We ran GGA-PBEsol on the band of the antisymmetric In-C stretch of CH3 bonded to In (mixed with the bend of OH bonded to In and Si; one mode per cell) at the reacting site after the step O-SiMe3* + InMe3 → O-InMe2* + SiMe4 (earlier: SiMe3(NMe2) binds at O-H and loses NMe2 as HNMe2) on hydroxylated α-cristobalite SiO2(101) (single silanols, 4.9 OH/nm²) (1.6 nm² cell) (remark: another conformer than in r2SCAN+rVV10; the product may have lower forms) and found that its mean internuclear distance r of the bonds taking part in the stretch is 2.129 Å.